First-principles data

La3Mg4In4 (Immm) / r²SCAN / compression modulus: 50 GPa
SeIBr (Cm) / r2SCAN+rVV10 / electric field gradient (EFG) V_zz at iodine nuclei: 140 ×10²¹ V/m² / asymmetry parameter η of the I EFG tensor: 0.07 / I quadrupolar coupling constant C_Q (absolute value): 2332 MHz / highest I NQR frequency: 699 MHz